Relaxed structures from a DFT study of the reaction MoCp(CO)2(NO)* + O* → MoCp(CO)(NO)* + CO2* on Mo(110) precovered with 11.4 O per nm²

They can include metastable forms and reference structures, such as a clean host or a free molecule. Learned potentials proposed many of the starting structures, and made any amorphous part.

A slab (Mo100O20), relaxed in rev-vdW-DF2 with the first 50 atoms held:
120
Lattice="13.6343 0 0 -4.5448 12.8545 0 0 0 25" pbc="T T F"
Mo 0 0 6
Mo 2.727 0 6
Mo 5.454 0 6
Mo 8.181 0 6
Mo 10.907 0 6
Mo -0.909 2.571 6
Mo 1.818 2.571 6
Mo 4.545 2.571 6
Mo 7.272 2.571 6
Mo 9.998 2.571 6
Mo -1.818 5.142 6
Mo 0.909 5.142 6
Mo 3.636 5.142 6
Mo 6.363 5.142 6
Mo 9.089 5.142 6
Mo -2.727 7.713 6
Mo 0 7.713 6
Mo 2.727 7.713 6
Mo 5.454 7.713 6
Mo 8.181 7.713 6
Mo -3.636 10.284 6
Mo -0.909 10.284 6
Mo 1.818 10.284 6
Mo 4.545 10.284 6
Mo 7.272 10.284 6
Mo 0.909 1.286 8.226
Mo 3.636 1.286 8.226
Mo 6.363 1.286 8.226
Mo 9.089 1.286 8.226
Mo 11.816 1.286 8.226
Mo 0 3.856 8.226
Mo 2.727 3.856 8.226
Mo 5.454 3.856 8.226
Mo 8.181 3.856 8.226
Mo 10.907 3.856 8.226
Mo -0.909 6.427 8.226
Mo 1.818 6.427 8.226
Mo 4.545 6.427 8.226
Mo 7.272 6.427 8.226
Mo 9.999 6.427 8.226
Mo -1.818 8.998 8.226
Mo 0.909 8.998 8.226
Mo 3.636 8.998 8.226
Mo 6.363 8.998 8.226
Mo 9.089 8.998 8.226
Mo -2.727 11.569 8.226
Mo 0 11.569 8.226
Mo 2.727 11.569 8.226
Mo 5.454 11.569 8.226
Mo 8.181 11.569 8.226
Mo 12.756 2.474 10.44
Mo 0.047 7.686 10.444
Mo 5.472 7.722 10.442
Mo 1.817 10.333 10.394
Mo 4.544 10.29 10.449
Mo -1.809 12.815 10.411
Mo 9.115 12.762 10.447
Mo 5.431 0.045 10.456
Mo 8.169 0.005 10.461
Mo 1.864 2.527 10.478
Mo 10.009 2.539 10.467
Mo 4.529 2.608 10.471
Mo 7.275 2.578 10.478
Mo -1.78 5.065 10.453
Mo 0.966 5.108 10.483
Mo 9.11 5.117 10.47
Mo 3.621 5.171 10.526
Mo 6.373 5.165 10.451
Mo -2.671 7.647 10.467
Mo 8.205 7.685 10.462
Mo 2.728 7.757 10.492
Mo -3.604 10.201 10.466
Mo 7.292 10.24 10.457
Mo -0.873 10.272 10.466
Mo 6.366 12.811 10.464
Mo 0.102 3.436 12.639
Mo -0.797 6.024 12.636
Mo -1.65 8.704 12.629
Mo 3.63 9.165 12.573
Mo 0.989 9.275 12.636
Mo 5.56 11.581 12.65
Mo 2.768 11.695 12.643
Mo -0.022 11.76 12.566
Mo 1.05 0.86 12.652
Mo 11.944 1.113 12.714
Mo 9.196 1.279 12.71
Mo 6.416 1.393 12.663
Mo 11.017 3.69 12.724
Mo 8.29 3.846 12.724
Mo 5.55 3.991 12.669
Mo 10.113 6.277 12.735
Mo 7.364 6.417 12.717
Mo 4.608 6.571 12.686
Mo 9.187 8.814 12.711
Mo 6.402 9.003 12.717
Mo -2.645 11.189 12.699
Mo 8.286 11.392 12.713
Mo 3.636 1.622 12.805
Mo 1.73 6.787 12.804
Mo 2.603 4.222 12.971
O -1.616 12.749 13.619
O 1.696 2.51 13.716
O 0.807 5.073 13.708
O 0.034 7.76 13.653
O 7.719 0.376 13.85
O 13.26 0.153 13.901
O 10.471 0.298 13.891
O 12.333 2.718 13.91
O 9.579 2.881 13.926
O 6.805 2.964 13.861
O 4.097 3.241 13.867
O 11.437 5.31 13.913
O 8.668 5.461 13.92
O 5.894 5.615 13.887
O 3.13 5.933 13.921
O 10.596 7.92 13.87
O 7.722 8.046 13.91
O 4.856 8.267 13.852
O 9.634 10.445 13.913
O 6.794 10.635 13.891
